Computed values

Crystal & Symmetry & Method & Result \\
\hline
C$_{5}$H$_{5}$Cl$_{2}$Ru & No. 15 & r²SCAN with spin–orbit coupling & valence-band spin-splitting energy 0.00 meV; spin-splitting coefficient α$_{VB}$ 0.00 eV Å; conduction-band spin splitting Δ$_{c}$ 0.00 meV; spin-splitting strength α in the conduction band 0.00 eV Å \\
LiLu(CO$_{3}$)$_{2}$ & No. 148 & r²SCAN with spin–orbit coupling & valence-band spin-splitting energy 0.00 meV; spin-splitting coefficient α$_{VB}$ 0.00 eV Å; conduction-band spin splitting Δ$_{c}$ 0.00 meV; spin-splitting strength α in the conduction band 0.00 eV Å \\
RbAlSe$_{2}$ & No. 70 & r²SCAN with spin–orbit coupling & valence-band spin-splitting energy 0.00 meV; spin-splitting coefficient α$_{VB}$ 0.00 eV Å; conduction-band spin splitting Δ$_{c}$ 0.00 meV; spin-splitting strength α in the conduction band 0.00 eV Å \\
ZnCoRhO4 & Imma & r²SCAN with spin–orbit coupling & valence-band spin-splitting energy 0.00 meV; spin-splitting coefficient α$_{VB}$ 0.00 eV Å; conduction-band spin splitting Δ$_{c}$ 0.00 meV; spin-splitting strength α in the conduction band 0.00 eV Å \\
Ca$_{2}$AgBiSe$_{4}$ & No. 10 & r²SCAN with spin–orbit coupling & valence-band spin-splitting energy 0.00 meV; spin-splitting coefficient α$_{VB}$ 0.00 eV Å; conduction-band spin splitting Δ$_{c}$ 0.00 meV; spin-splitting strength α in the conduction band 0.00 eV Å \\
Ba$_{2}$BN$_{2}$F & No. 62 & r²SCAN with spin–orbit coupling & valence-band spin-splitting energy 0.00 meV; spin-splitting coefficient α$_{VB}$ 0.00 eV Å; conduction-band spin splitting Δ$_{c}$ 0.00 meV; spin-splitting strength α in the conduction band 0.00 eV Å \\
Ca$_{2}$LaTaN$_{4}$ & No. 31 & r²SCAN with spin–orbit coupling & valence-band spin-splitting energy 17 meV; spin-splitting coefficient α$_{VB}$ 0.26 eV Å; conduction-band spin splitting Δ$_{c}$ 0.00 meV \\
Rb$_{2}$NaGaCl$_{6}$ & No. 164 & r²SCAN with spin–orbit coupling & valence-band spin-splitting energy 0.00 meV; spin-splitting coefficient α$_{VB}$ 0.00 eV Å; conduction-band spin splitting Δ$_{c}$ 0.00 meV; spin-splitting strength α in the conduction band 0.00 eV Å \\
LiTl$_{2}$SrBr$_{5}$ & No. 36 & r²SCAN with spin–orbit coupling & valence-band spin-splitting energy 18 meV; spin-splitting coefficient α$_{VB}$ 0.10 eV Å; conduction-band spin splitting Δ$_{c}$ 44 meV; spin-splitting strength α in the conduction band 0.39 eV Å \\
C$_{6}$H$_{8}$Br$_{2}$Cl$_{4}$N$_{4}$Pd & No. 15 & r²SCAN with spin–orbit coupling & valence-band spin-splitting energy 0.00 meV; spin-splitting coefficient α$_{VB}$ 0.00 eV Å; conduction-band spin splitting Δ$_{c}$ 0.00 meV; spin-splitting strength α in the conduction band 0.00 eV Å \\
Ca$_{2}$PCl & No. 15 & r²SCAN with spin–orbit coupling & valence-band spin-splitting energy 0.00 meV; spin-splitting coefficient α$_{VB}$ 0.00 eV Å; conduction-band spin splitting Δ$_{c}$ 0.00 meV; spin-splitting strength α in the conduction band 0.00 eV Å \\
K$_{2}$Nb$_{3}$Br$_{9}$ & No. 12 & r²SCAN with spin–orbit coupling & valence-band spin-splitting energy 0.00 meV; spin-splitting coefficient α$_{VB}$ 0.00 eV Å; conduction-band spin splitting Δ$_{c}$ 0.00 meV; spin-splitting strength α in the conduction band 0.00 eV Å \\